Simulation summary

Q: What does r2SCAN with HSE06's shift give for amorphous Ge₀.₂₂Te₀.₆₂Se₀.₁₆ (remark: a learned potential made the glass; this method failed a lab check: Tauc gap, between like materials)?
A: The calculated Tauc optical gap is 0.605 eV.

Q: What does r2SCAN with HSE06's shift give for amorphous Sb19Ge8S55Te18 (remark: a learned potential made the glass; this method failed a lab check: Tauc gap, between like materials)?
A: The calculated Tauc optical gap is 1.36 eV.

Q: What does r2SCAN with HSE06's shift give for amorphous In₀.₁₂Ge₀.₁₁Te₀.₇₇ (remark: a learned potential made the glass; this method failed a lab check: Tauc gap, between like materials)?
A: The calculated Tauc optical gap is 0.638 eV.

Q: What does r2SCAN with HSE06's shift give for amorphous Al₀.₇Mg₀.₂₄Y₀.₀₆O₁.₃₈ (remark: a learned potential made the glass)?
A: The calculated Tauc optical gap is 5.43 eV and the index of refraction at 633 nm is 1.694.